formula & symmetry & system & method & remark & result \\
\hline
Ag2SnSeS2 & Cmc21 & - & r²SCAN+rVV10 & - & minimum tin–sulfur bond distance d$_{min}$ 2.38 Å; minimum silver–sulfur bond distance d$_{min}$ 2.51 Å; minimum tin–selenium bond distance d$_{min}$ 2.60 Å \\
MgSnF4 & P-1 & (111) surface, ending in SnF over F & r2SCAN & - & Δz of surface Sn (positive away from the slab center) -0.19 Å; Δz of surface F (positive away from the slab center) -0.12 Å \\
AlGaAg$_2$S$_4$ & I$\bar{4}$ & silicon-on-aluminum substitution, in the growth that favours it most & r²SCAN with HSE06 band edges & - & ΔH$_f$ (E$_F$ = E$_{VBM}$ + E$_g$/2) 0.42 eV \\
silicon(IV) oxide & I$\bar{4}$2d & fluorine-on-oxygen substitution & DD-RSH-CAM & - & (0/+1) level relative to the valence band maximum 7.81 eV; (0/+1) level's depth below the conduction band minimum 3.45 eV; (-1/0) level relative to the valence band maximum 8.06 eV; (-1/0) level's depth below the conduction band minimum 3.20 eV \\
clinopyroxene CaZnGe2O6 & C2/c & - & r²SCAN with HSE06 band edges & - & p-type pinning level above the valence band edge 1.78 eV; n-type doping limit below the CBM 0.21 eV \\
aluminium nitride & - & magnesium-on-aluminum substitution paired with a silicon-on-aluminum substitution & HSE06 & - & total magnetic moment in charge state +1 1 Bohr magnetons; total magnetic moment in charge state 0 0 Bohr magnetons \\
(100)-oriented EuFe4P12 surface & #204 & EuP4 termination above 4 P & r2SCAN & - & electron work function 4.26 eV \\
ordered Hg$_{0.25}$Cd$_{0.75}$Cl$_2$ & R$\bar{3}$m & - & r²SCAN+rVV10 with HSE06 band edges & - & n-type doping limit below the CBM 0.80 eV \\
AgPd$_2$Ba$_6$(10$\bar{1}$1) slab & P$\bar{3}$1m & terminated by Ba over Ba and Pd & r2SCAN & - & Δz of surface Ba (positive away from the slab center) -0.13 Å \\
YSr$_2$SbO$_6$ & P2$_1$/c & vacant antimony site & r²SCAN with HSE06 band edges & further charges may be stable & E$_{ZPL}$ (electron capture, initial charge -1) 2.99 eV; Franck–Condon relaxation energy on electron trapping by the -1 charge state 3.11 eV; mean phonon energy ħω for electron capture at q = -1 37 meV; lower limit on the Huang–Rhys factor for electron capture by a center of charge -1 84.8; classical nonradiative multiphonon (NMP) barrier for electron capture in charge state -1 0.00 eV \\
CdCu$_2$GeTe$_3$S & Cm & nitrogen-on-sulfur substitution, in the growth that favours it most & r²SCAN+rVV10 with HSE06 band edges & - & defect formation energy at the valence band maximum (q = 0) 2.68 eV; defect formation energy at the valence band maximum (q = -1) 2.71 eV \\
ErKO$_2$ & R$\bar{3}$m & nitrogen-on-oxygen substitution & HSE06 & 4f levels left out & (+1/+2) level relative to the valence band maximum 1.02 eV; (+1/+2) level's depth below the conduction band minimum 4.62 eV; (0/+1) level relative to the valence band maximum 1.34 eV; (0/+1) level's depth below the conduction band minimum 4.30 eV; (-1/0) level relative to the valence band maximum 2.49 eV; (-1/0) level's depth below the conduction band minimum 3.15 eV \\